DFT results

Calculations on galena (PbS) with DFT (r2SCAN) yield a reflectance R at λ = 589 nm of 44.01 %, a refractive index at 589 nm of 4.861, a k at 589 nm of 0.616, a refractive index at 193 nm of 0.917 and a k at 193 nm of 1.525. In the lab, it shows a refractive index of 4.1 (rock salt, 300 K).
Calculations on KNaO (P3m1) with DFT (r2SCAN) (remark: doubtful: it relaxed to a cell whose proportions differ from the given one's by over 8%) yield a mean atomic volume of 18.4 A^3/atom.
Calculations on AcScO3 (R-3c) with DFT (r2SCAN) yield an a-axis length of 5.843 Å and a c lattice constant of 14.06 Å.
With DFT (LDA), we obtain for CsLi2Sb (Pmmn) a theoretical largest gap near EF of 0.678 eV and a theoretical E_gap (HOMO-LUMO) of 0.678 eV.
Calculations on Zr2N2O (I4/mmm) with DFT-PBEsol yield a C33 of 272.5 GPa, a C44 of 17.68 GPa, a Poisson's ratio νH in the Hill approximation of 0.386, a longitudinal acoustic velocity (polycrystalline average) of 6.964 km/s, a speed of sound (shear waves, polycrystal) of 3.001 km/s and a Debye temperature from elastic constants of 388.5 K.
Calculations on a sheet of HfTiSSe3 (Pm) (number of layers: 1) with HSE06+D3(BJ) (remark: doubtful: this k-mesh is coarse for a metal) yield an electron affinity (EA) of 5.21 eV.
Calculations on Au substituting for Ti in alpha-Ti (P63/mmc) (1 in 36) with DFT-PBEsol yield a ΔE_sub of -0.89 eV.
With r²SCAN+D3(BJ), we obtain for the (1 1 0) facet of MgGa2GeO6 (C2/c) (film 12.9 angstroms in thickness) a VBM depth below vacuum of 7.60 eV.